Calculated properties

Q: What does r2SCAN meta-GGA give for Ba3Mg2Zn4 (C2/m)?
A: The states at the Fermi level per eV per atom of its element (Ba 5d) is 1.00 and the states at the Fermi level per eV per atom of its element (Zn 3d) is 0.005.